First-principles data

MgCu2-type Al$_2$Lu, r²SCAN geometry by HSE06 → ballistic-limit conductance per cross-sectional area, current crossing the (001) plane 0.506 ×10¹⁵ S/m², ballistic-limit conductance per cross-sectional area, current crossing the (110) plane 0.521 ×10¹⁵ S/m², ballistic-limit conductance per cross-sectional area, current crossing the (111) plane 0.525 ×10¹⁵ S/m²
Mg2Cu [Fddd], with a the shortest axis and c the longest by PBEsol (remark: not checked against measurements) → ballistic-limit conductance per cross-sectional area, current crossing the (001) plane 0.511 ×10¹⁵ S/m², ballistic-limit conductance per cross-sectional area, current crossing the (100) plane 0.623 ×10¹⁵ S/m², ballistic-limit conductance per cross-sectional area, current crossing the (010) plane 0.574 ×10¹⁵ S/m², ballistic-limit conductance per cross-sectional area, current crossing the (110) plane 0.600 ×10¹⁵ S/m², ballistic-limit conductance per cross-sectional area, current crossing the (101) plane 0.617 ×10¹⁵ S/m², ballistic-limit conductance per cross-sectional area, current crossing the (011) plane 0.557 ×10¹⁵ S/m²
LuOs2Si2 [I4/mmm] by TASK (remark: not checked against measurements) → ballistic-limit conductance per cross-sectional area, current crossing the (001) plane 0.674 ×10¹⁵ S/m², ballistic-limit conductance per cross-sectional area, current crossing the (100) plane 0.601 ×10¹⁵ S/m², ballistic-limit conductance per cross-sectional area, current crossing the (110) plane 0.570 ×10¹⁵ S/m², ballistic-limit conductance per cross-sectional area, current crossing the (101) plane 0.622 ×10¹⁵ S/m², ballistic-limit conductance per cross-sectional area, current crossing the (111) plane 0.577 ×10¹⁵ S/m², average Sharvin conductance per unit area over all plane orientations 0.630 ×10¹⁵ S/m²
SrCu$_2$Ge$_2$ [I4/mmm], r²SCAN geometry by r2SCAN → ballistic-limit conductance per cross-sectional area, current crossing the (001) plane 0.654 ×10¹⁵ S/m², ballistic-limit conductance per cross-sectional area, current crossing the (100) plane 0.536 ×10¹⁵ S/m², ballistic-limit conductance per cross-sectional area, current crossing the (110) plane 0.528 ×10¹⁵ S/m², ballistic-limit conductance per cross-sectional area, current crossing the (101) plane 0.558 ×10¹⁵ S/m², ballistic-limit conductance per cross-sectional area, current crossing the (111) plane 0.540 ×10¹⁵ S/m²
ScPdSi [Pnma], r2SCAN-optimized geometry with lattice parameters b < a < c by r²SCAN with spin–orbit coupling → ballistic-limit conductance per cross-sectional area, current crossing the (111) plane 0.500 ×10¹⁵ S/m²
Zr2Ni2Sn [P4/mbm] by TASK (remark: not checked against measurements; the lattice has imaginary phonons at 295 K in one or more functionals) → ballistic-limit conductance per cross-sectional area, current crossing the (001) plane 0.717 ×10¹⁵ S/m², ballistic-limit conductance per cross-sectional area, current crossing the (100) plane 0.262 ×10¹⁵ S/m², ballistic-limit conductance per cross-sectional area, current crossing the (110) plane 0.251 ×10¹⁵ S/m², ballistic-limit conductance per cross-sectional area, current crossing the (101) plane 0.657 ×10¹⁵ S/m², ballistic-limit conductance per cross-sectional area, current crossing the (111) plane 0.611 ×10¹⁵ S/m², average Sharvin conductance per unit area over all plane orientations 0.443 ×10¹⁵ S/m²
La$_3$Sn$_5$ [Cmcm], r2SCAN-optimized geometry with lattice parameters b < a < c by HSE06 → ballistic-limit conductance per cross-sectional area, current crossing the (111) plane 0.268 ×10¹⁵ S/m²
C15 LuRh2 [Fd-3m], r2SCAN structure by r²SCAN with spin–orbit coupling → ballistic-limit conductance per cross-sectional area, current crossing the (001) plane 0.480 ×10¹⁵ S/m², ballistic-limit conductance per cross-sectional area, current crossing the (110) plane 0.479 ×10¹⁵ S/m², ballistic-limit conductance per cross-sectional area, current crossing the (111) plane 0.466 ×10¹⁵ S/m²
Hf3Cu4Si4 [Immm], r2SCAN structure, axes a < b < c by LAK → ballistic-limit conductance per cross-sectional area, current crossing the (001) plane 0.395 ×10¹⁵ S/m², ballistic-limit conductance per cross-sectional area, current crossing the (100) plane 0.371 ×10¹⁵ S/m², ballistic-limit conductance per cross-sectional area, current crossing the (010) plane 0.506 ×10¹⁵ S/m², ballistic-limit conductance per cross-sectional area, current crossing the (110) plane 0.412 ×10¹⁵ S/m², ballistic-limit conductance per cross-sectional area, current crossing the (101) plane 0.369 ×10¹⁵ S/m², ballistic-limit conductance per cross-sectional area, current crossing the (011) plane 0.485 ×10¹⁵ S/m²
KAu$_4$Sn$_6$ [Fddd], crystal structure from r²SCAN, cell edges a, b, c in order of increasing length by HSE06 → ballistic-limit conductance per cross-sectional area, current crossing the (001) plane 0.161 ×10¹⁵ S/m², ballistic-limit conductance per cross-sectional area, current crossing the (100) plane 0.317 ×10¹⁵ S/m², ballistic-limit conductance per cross-sectional area, current crossing the (010) plane 0.351 ×10¹⁵ S/m², ballistic-limit conductance per cross-sectional area, current crossing the (110) plane 0.334 ×10¹⁵ S/m², ballistic-limit conductance per cross-sectional area, current crossing the (101) plane 0.305 ×10¹⁵ S/m², ballistic-limit conductance per cross-sectional area, current crossing the (011) plane 0.336 ×10¹⁵ S/m²
orthorhombic PdSn, r2SCAN-optimized geometry with lattice parameters b < a < c by r2SCAN → ballistic-limit conductance per cross-sectional area, current crossing the (111) plane 0.470 ×10¹⁵ S/m²
L21 Cu$_2$TiAl by RPBE (remark: not checked against measurements) → ballistic-limit conductance per cross-sectional area, current crossing the (001) plane 0.588 ×10¹⁵ S/m², ballistic-limit conductance per cross-sectional area, current crossing the (110) plane 0.627 ×10¹⁵ S/m², ballistic-limit conductance per cross-sectional area, current crossing the (111) plane 0.669 ×10¹⁵ S/m², average Sharvin conductance per unit area over all plane orientations 0.633 ×10¹⁵ S/m²
CaIr2Ge2 [I4/mmm], r2SCAN structure by r2SCAN → ballistic-limit conductance per cross-sectional area, current crossing the (001) plane 0.474 ×10¹⁵ S/m², ballistic-limit conductance per cross-sectional area, current crossing the (100) plane 0.357 ×10¹⁵ S/m², ballistic-limit conductance per cross-sectional area, current crossing the (110) plane 0.342 ×10¹⁵ S/m², ballistic-limit conductance per cross-sectional area, current crossing the (101) plane 0.376 ×10¹⁵ S/m², ballistic-limit conductance per cross-sectional area, current crossing the (111) plane 0.353 ×10¹⁵ S/m²
CaAu$_2$ [Imma], crystal structure from r²SCAN, cell edges a, b, c in order of increasing length by PBEsol → ballistic-limit conductance per cross-sectional area, current crossing the (111) plane 0.515 ×10¹⁵ S/m²
Y2Ni12P7 [P-6], r2SCAN structure by r²SCAN with spin–orbit coupling → ballistic-limit conductance per cross-sectional area, current crossing the (0001) plane 0.411 ×10¹⁵ S/m², ballistic-limit conductance per cross-sectional area, current crossing the (10$\bar{1}$0) plane 0.165 ×10¹⁵ S/m², ballistic-limit conductance per cross-sectional area, current crossing the (11$\bar{2}$0) plane 0.166 ×10¹⁵ S/m², ballistic-limit conductance per cross-sectional area, current crossing the (10$\bar{1}$1) plane 0.383 ×10¹⁵ S/m²
Ru$_3$Sn$_7$ [Im$\bar{3}$m], r²SCAN geometry by r²SCAN with spin–orbit coupling → ballistic-limit conductance per cross-sectional area, current crossing the (001) plane 0.268 ×10¹⁵ S/m², ballistic-limit conductance per cross-sectional area, current crossing the (110) plane 0.264 ×10¹⁵ S/m², ballistic-limit conductance per cross-sectional area, current crossing the (111) plane 0.268 ×10¹⁵ S/m²
B2 PdCu by r²SCAN with spin–orbit coupling (remark: not checked against measurements) → ballistic-limit conductance per cross-sectional area, current crossing the (001) plane 0.806 ×10¹⁵ S/m², ballistic-limit conductance per cross-sectional area, current crossing the (110) plane 0.703 ×10¹⁵ S/m², ballistic-limit conductance per cross-sectional area, current crossing the (111) plane 0.740 ×10¹⁵ S/m², average Sharvin conductance per unit area over all plane orientations 0.746 ×10¹⁵ S/m²
BaSi$_2$ [P6/mmm], r²SCAN geometry by r²SCAN with spin–orbit coupling (remark: the lattice has imaginary phonons at 295 K in one or more functionals) → ballistic-limit conductance per cross-sectional area, current crossing the (0001) plane 0.324 ×10¹⁵ S/m², ballistic-limit conductance per cross-sectional area, current crossing the (10$\bar{1}$0) plane 0.719 ×10¹⁵ S/m², ballistic-limit conductance per cross-sectional area, current crossing the (11$\bar{2}$0) plane 0.722 ×10¹⁵ S/m², ballistic-limit conductance per cross-sectional area, current crossing the (10$\bar{1}$1) plane 0.621 ×10¹⁵ S/m²
BaRu$_3$Sn$_6$ [Cmcm], geometry optimized at the r²SCAN level, axis convention c < a < b by r²SCAN with spin–orbit coupling → ballistic-limit conductance per cross-sectional area, current crossing the (111) plane 0.279 ×10¹⁵ S/m²
LaAu [Pnma], r2SCAN-optimized geometry with lattice parameters b < c < a by r2SCAN → ballistic-limit conductance per cross-sectional area, current crossing the (111) plane 0.311 ×10¹⁵ S/m²
Al$_8$Mo$_3$ [C2/m] by RPBE (remark: not checked against measurements; it has a gap in HSE06, so may be no metal) → ballistic-limit conductance per cross-sectional area, current crossing the (111) plane 0.0150 ×10¹⁵ S/m², average Sharvin conductance per unit area over all plane orientations 0.0171 ×10¹⁵ S/m²
ε1-Cu$_3$Ge [Pmmn], crystal structure from r2SCAN, cell edges a, c, b in order of increasing length by r2SCAN → ballistic-limit conductance per cross-sectional area, current crossing the (001) plane 0.706 ×10¹⁵ S/m², ballistic-limit conductance per cross-sectional area, current crossing the (100) plane 0.811 ×10¹⁵ S/m², ballistic-limit conductance per cross-sectional area, current crossing the (010) plane 0.810 ×10¹⁵ S/m², ballistic-limit conductance per cross-sectional area, current crossing the (110) plane 0.838 ×10¹⁵ S/m², ballistic-limit conductance per cross-sectional area, current crossing the (101) plane 0.797 ×10¹⁵ S/m², ballistic-limit conductance per cross-sectional area, current crossing the (011) plane 0.748 ×10¹⁵ S/m²
Zr$_6$CoAs$_2$ [P$\bar{6}$2m], r²SCAN geometry by LAK → ballistic-limit conductance per cross-sectional area, current crossing the (0001) plane 0.770 ×10¹⁵ S/m², ballistic-limit conductance per cross-sectional area, current crossing the (10$\bar{1}$0) plane 0.255 ×10¹⁵ S/m², ballistic-limit conductance per cross-sectional area, current crossing the (11$\bar{2}$0) plane 0.257 ×10¹⁵ S/m², ballistic-limit conductance per cross-sectional area, current crossing the (10$\bar{1}$1) plane 0.688 ×10¹⁵ S/m²
TiNi$_2$Cu [Pmmn], with lattice parameters ordered a < b by r²SCAN with spin–orbit coupling (remark: not checked against measurements) → ballistic-limit conductance per cross-sectional area, current crossing the (111) plane 0.630 ×10¹⁵ S/m², average Sharvin conductance per unit area over all plane orientations 0.635 ×10¹⁵ S/m²